crystal, case, functional, remark, result
a regular C-C bond near the interface of SiO2 on the polar faces of 4H-SiC (model 4), "1.1 Å into the 4H-SiC from interface 1, the Si face, (0001), of 4H-SiC against SiO2, total charge 0, reaction: C-C + H2S → C-SH + H-C", DFT-HSE06, "one path at one site in one model; an end point may not be fully relaxed; more than one step, with one saddle converged; the path dips below its end; not checked against measurements", reverse barrier 1.76 eV
In dangling bond with two As and one O back bonds near the interface between Al2O3 and In-terminated InAs(001), "0.7 Å into the InAs from interface 2, the lower cation-terminated (001) face of InAs against Al2O3, total charge 0, reaction: In• + H2O → In-OH + H", RPBE, "one path at one site in one model; the released atom ends up bonded, not free; the products have a lower arrangement; not checked against measurements", reverse barrier 0.06 eV
a-Y2O3/a-SiO2 interface with a nearby oxygen vacancy, "0.7 Å into the amorphous Y2O3 from interface 1, total charge 0, reaction: the O vacancy + H2 → 2 H on its cations", r2SCAN+rVV10, one path at one site in one model; the H2 is bound to the site; not checked against measurements, reverse barrier 1.22 eV
Ga dangling bond with two Sb and one O back-bond near the Al2O3/Ga-terminated GaSb(001) interface, "0.2 Å into the GaSb from interface 1, the upper cation-terminated (001) face of GaSb against Al2O3, total charge 0, reaction: Ga• + H2O → Ga-OH + H", LC-ωPBE, "one path at one site in one model; the released atom ends up bonded, not free; more than one step, with one saddle converged; the products have a lower arrangement; not checked against measurements", reverse barrier 1.04 eV
a Ge dangling bond (backed by two Si and one Ge) near the interface of SiO2 on relaxed Si0.75Ge0.25(001), "0.9 Å into the Si0.75Ge0.25 from interface 1, total charge 0, reaction: Ge• + HCl → Ge-Cl + H", HISS, "one path at one site in one model; the released atom ends up bonded, not free; an end point may not be fully relaxed; more than one step, with one saddle converged; the path dips below its end; the products have a lower arrangement; not checked against measurements", reverse barrier 0.70 eV
clean (-111) facet of monoclinic HfO2, "reaction HfCp(NMe2)3 → Hf(C5H5)(NMe2)2* + NMe2* (dissociative adsorption), cell cross-section 1.31 nm² parallel to the surface", RPBE//r2SCAN+rVV10, r2SCAN+rVV10 missed its lab check on barriers; a higher saddle may lie on the way; the saddle covers only a later part of the step; the saddle covers only part of the step; the saddle may be that of another motion, reverse barrier 0.28 eV
otherwise clean GaAs(001)-c(4×4)β, "reaction C(CH3)3* → H* + CH2C(CH3)2(g) (β-hydride elimination; the group's β H atom goes to a surface As atom that is two bonds from its site) at the two atoms of one dimer (As-C(CH3)3 and bare As), the dimer is the middle one of its block, 1.28 nm² cell", HSE06-D3(BJ)//r2SCAN+rVV10, not checked against measurements; a higher saddle may lie on the way; other bonds change too; the saddle covers only part of the step, reverse barrier (from the adsorbed products) 0.60 eV
a Ge dangling bond (backed by two Ge and one Si) near the interface of SiO2 on relaxed Si0.25Ge0.75(001), "0.5 Å into the Si0.25Ge0.75 from interface 2, total charge -1, reaction: Ge-H + H in a bond of the channel → bare Ge + H2", DFT-r2SCAN, one path at one site in one model; the bonds that change differ from those named; the products have a lower arrangement; the same calculation in HSE06 missed its lab check, reverse barrier 0.28 eV; reaction energy (final less initial state) 0.74 eV